Simulation summary

With r2SCAN+rVV10, we obtain for BiPb$_{2}$ScO$_{6}$ (space group Fm$\bar{3}$m) a theoretical minimum direct band gap of 2.250 eV.
With GW (G₀W₀@LDA), we obtain for MoSeTe (space group P$\bar{3}$m1) (-2.4% biaxial strain in the (0001) plane) (remark: doubtful) a theoretical minimum direct band gap of 1.560 eV.
Experimentally, unstrained SiC (cubic, F-43m) has a smallest direct gap of 6.0 eV (300 K). With HSE06@PBE, we obtain for 3C-SiC (space group F-43m) (+2.25% biaxial strain in the (110) plane) a theoretical minimum direct band gap of 5.391 eV.
With hybrid DFT (HSE06), we obtain for PbGeSSe (space group R3m) a theoretical minimum direct band gap of 0.477 eV.